Calculated properties

Mo(PF3)5 adsorbed on Si-terminated hexagonal MoSi2(10-11) / rev-vdW-DF2 / shortest adsorbate-to-substrate Mo–Si bond distance 2.82 Å / length of the longest Mo-P bond within the adsorbed species 2.39 Å / length of the longest F-P bond within the adsorbed species 1.59 Å